First-principles data

1. amorphous indium zinc oxide (In:Zn = 1:2 in atomic ratio) with interstitial hydrogen, 156-atom cell, configuration 7: HSE06 (relaxed in HSE06) + transition-state theory with r²SCAN prefactors (remark: a learned potential made the glass; the activation energy is too high, to judge by measurements; corrected for the glass's own relaxation) activation energy of the defect diffusion coefficient, charge +1, 100–400 °C 1.04 eV, log D0 (base 10, D0 in cm²/s) from the Arrhenius relation D = D0 exp(-Ea/kT), q = +1, 100 to 400 °C -1.5
2. interstitial H in amorphous In-Mg oxide (In:Mg = 5:1), 145-atom sample no. 5: r²SCAN + transition-state theory (remark: a learned potential made the glass; the activation energy is too high, to judge by measurements on In-Ga-Zn oxides) activation energy of the defect diffusion coefficient, charge +1, 100–400 °C 0.93 eV, log D0 (base 10, D0 in cm²/s) from the Arrhenius relation D = D0 exp(-Ea/kT), q = +1, 100 to 400 °C -1.9
3. interstitial H in amorphous In-Ti oxide (In:Ti = 5:1), 155-atom sample no. 1: HSE06 + transition-state theory with r²SCAN prefactors (remark: a learned potential made the glass; the activation energy is too high, to judge by measurements on In-Ga-Zn oxides; the highest saddle's energy is only estimated) activation energy of the defect diffusion coefficient, charge +1, 100–400 °C 1.34 eV, log D0 (base 10, D0 in cm²/s) from the Arrhenius relation D = D0 exp(-Ea/kT), q = +1, 100 to 400 °C -0.9
4. H at an interstitial site in amorphous In-Si-Zn oxide (In:Si:Zn = 3:1:2 at. ratio), 145-atom cell, configuration 4: DD-PBE0 + transition-state theory with r²SCAN prefactors (remark: a learned potential made the glass; the activation energy is too high, to judge by measurements on In-Ga-Zn oxides) activation energy of the defect diffusion coefficient, charge +1, 100–400 °C 1.10 eV, log D0 (base 10, D0 in cm²/s) from the Arrhenius relation D = D0 exp(-Ea/kT), q = +1, 100 to 400 °C -1.6